* amorphous hydrogenated carbon (a-C:H) containing 36 at.% hydrogen (C96H54 model), reaction C=C + HF → C(F)-CH of one molecule with one C=C bond, at one 1.35 Å bond picked for a low transition state, with the attacked C bonded to 3 C, and the double bond's other C to 3 C at angles of 109° and 115° to the bond, with the molecule beside it, before it reacts: r2SCAN+rVV10 (remark: the glass is a bond-switching model) distance from the attacked C to the double bond's other C 1.36 Å, internuclear distance r between the attacked carbon and the fluorine of the attacking molecule 2.88 Å, distance between the F of the molecule and the transferred H 0.97 Å, distance from the double bond's other C to the transferred H 1.92 Å